Calculated properties

Q: What does HSE06 give for an Ar interstitial defect in magnesium zinc oxide MgZnO₂ (Pmc2₁) (chemically ordered alloy) (remark: the guest may have taken a host atom's site)?
A: The distance from the Ar atom to its nearest neighbour, Mg (charge +2) is 2.57 Å.